## N₄Si₃, N knock-on, β-Si3N4 structure, on a threefold axis, bonded to 3 Si, 182-atom cell at 0 K, kicked about 3° off the line of one of its bonds, away from that neighbour, 58° from pointing at a bonded neighbour, 92° from the c axis, on a line that passes 1.2 Å from the N atom 2.5 Å ahead
r2SCAN molecular dynamics results
remark: not checked against measurements; from the kinematics of one head-on collision with a free atom
threshold Xe ion energy for any lasting displacement damage: 47.1 eV
knock-on threshold Eth (incident electron energy, any stable defect): 95.7 keV

## SiO2, recoiling O atom, α-quartz structure, bonded to 2 Si, 180-atom cell at 0 K, kicked along [0.45 0.55 -1 -0.62], 48° from pointing at a bonded neighbour, on a line that passes 0.6 Å from the O atom 4.5 Å ahead
r2SCAN molecular dynamics results
remark: this method missed its lab check in oxides; from the kinematics of one head-on collision with a free atom
threshold Xe ion energy for any lasting displacement damage: 55.8 eV
knock-on threshold Eth (incident electron energy, any stable defect): 139 keV

## CSi in No. 216, C knock-on, bonded to 4 Si, 184-atom cell at 0 K, kicked along [0.75 0.4 1], 54° from pointing at a bonded neighbour, on a line that passes 1.0 Å from the C atom 2.9 Å ahead
r2SCAN molecular dynamics results
remark: not checked against measurements; from the kinematics of one head-on collision with a free atom
threshold Xe ion energy for any lasting displacement damage: 84.6 eV
knock-on threshold Eth (incident electron energy, any stable defect): 127 keV

## Si in No. 227, Si knock-on, bonded to 4 Si, 144-atom cell at 0 K, kicked about 3° off [210], 38° from pointing at a bonded neighbour, on a line that passes 1.4 Å from the Si atom 3.6 Å ahead
r2SCAN molecular dynamics results
remark: not checked against measurements; may be too low, as the damage wasn't relaxed; from the kinematics of one head-on collision with a free atom
threshold Xe ion energy for any lasting displacement damage: 28.2 eV
knock-on threshold Eth (incident electron energy, any stable defect): 179 keV

## Al₂O₃, O knock-on, corundum structure, bonded to 4 Al, 190-atom cell at 0 K, kicked along [1 -0.64 -0.36 -0.5], 54° from pointing at a bonded neighbour, on a line that passes 0.7 Å from the O atom 2.6 Å ahead
r2SCAN molecular dynamics results
remark: this method missed its lab check in oxides; from the kinematics of one head-on collision with a free atom
threshold Xe ion energy for any lasting displacement damage: 80.3 eV
knock-on threshold Eth (incident electron energy, any stable defect): 191 keV

## AlN in No. 186, N knock-on, wurtzite structure, bonded to 4 Al, 192-atom cell at 0 K, kicked about 3° off [11-20], 38° from pointing at a bonded neighbour, on a line that passes 0.2 Å from the N atom 3.1 Å ahead
r2SCAN molecular dynamics results
remark: not checked against measurements; from the kinematics of one head-on collision with a free atom
threshold Xe ion energy for any lasting displacement damage: 56.5 eV
knock-on threshold Eth (incident electron energy, any stable defect): 113 keV

## N₂OSi₂, N knock-on, sinoite structure, axes c < b < a, bonded to 3 Si, 200-atom cell at 0 K, kicked along [0.34 0.45 -1], 51° from pointing at a bonded neighbour, on a line that passes 1.3 Å from the Si atom 1.1 Å ahead
r2SCAN molecular dynamics results
remark: this method missed its lab check in oxides; from the kinematics of one head-on collision with a free atom
threshold Xe ion energy for any lasting displacement damage: 47.1 eV
knock-on threshold Eth (incident electron energy, any stable defect): 95.7 keV